Simulation summary

| Compound | Case | Theory | Remark | Initial-state O 1s core-level binding energy shift relative to the O average in the defect-free film [eV] | ΔE_B(O 1s, initial state) with respect to the same site in the defect-free cell [eV] |
|---|---|---|---|---|---|
| amorphous InGaZnO4 of low density (4.75 g/cm³) | O atom (bonded to 2 In and 2 Zn; 2.84 Å from the defect) at an O vacancy holding one H (charge +1; as H on metal; the missing O was bonded to 1 In and 3 Zn; nearest metals Zn at 1.9 Å, In at 1.9 Å, Zn at 2.0 Å, Zn at 3.1 Å and Zn at 3.2 Å) | r²SCAN | not checked against measurements; a learned potential made the glass; without the cell's charged background, about 0.2 eV higher per unit of positive charge; with the core hole its sign may differ | -0.07 | 0.08 |